Calculated properties

Within HSE06, BaPbZr2O6 [Pmm2] (+3% biaxial strain in the (100) plane, other dimensions held) is found to have a calculated smallest direct gap of 4.818 eV.
Within GFN1-xTB (tight binding), MoSSe [P63mc] (+0.8% biaxial strain in the (0001) plane) (remark: doubtful: it relaxed to a cell whose proportions differ from the given one's by over 8%) is found to have a calculated smallest direct gap of 1.190 eV.